[r²SCAN] Ti substituting for Si at the (112)[1-10] symmetric tilt grain boundary in C11b WSi2, one solute atom per 0.82 nm² (remark: not checked against measurements; the solute relaxes over 1 Å off that site): segregation energy at the most stable site, relative to a substitutional site in bulk WSi2 (negative = favorable segregation) = -1.44 eV
[r²SCAN] S substituting for Si at the coincidence interface of tetragonal WSi2(110) with N-terminated TiN(111), substituting on the most open Si site, one solute atom per 0.71 nm², matched at 4:9 surface cells, rotated by 0.2°, TiN strained by 1.2% and 0.4% (remark: not checked against measurements; an idealized interface, with no sites tried inside the TiN): ΔE_seg from a substitutional site in bulk WSi2 (negative = attractive) = -1.69 eV